Simulation summary

PBEsol run on ordered HgS0.5Te0.5 in P63mc finished: density = 7.774 g/cm³, mean distance to the nearest neighbour = 2.618 Å, lattice constant a = 4.382 Å, lattice constant c = 14.41 Å, mean distance from the Hg site to its 4 nearest neighbours = 2.695 Å
PBEsol run on Pb3ZrHfSnO9 in Pm, +0.5% uniaxial strain along [100] finished: lattice constant a = 5.942 Å, lattice constant b = 4.106 Å, lattice constant c = 9.188 Å, density = 9.030 g/cm³, mean distance to the nearest neighbour = 2.100 Å, shortest distance from Hf to its first shell of neighbours = 1.989 Å
rev-vdW-DF2 run on PHF2 in P212121, +2% biaxial strain in the (001) plane, other dimensions held finished: energy relative to the unstrained cell = 0.679 meV/atom, mean in-plane stress, positive in tension = 0.422 GPa
r2SCAN run on ordered CoP0.5Sb0.5 in P-6m2 finished: density of states within about 0.2 eV of the Fermi level = 0.610 states/eV per atom, mean Fermi velocity = 4.806 10⁵ m/s